At the r2SCAN level, Sc3BBi in Cmmm shows a shortest Sc–B distance of 2.32 angstrom and a shortest Sc–Bi distance of 3.23 angstrom.

According to r2SCAN+rVV10, Sr2CuHfSe5 in Cmc21 has a shortest Cu–Se distance of 2.36 angstrom, a shortest Hf–Se distance of 2.65 angstrom and a shortest Sr–Se distance of 3.03 angstrom.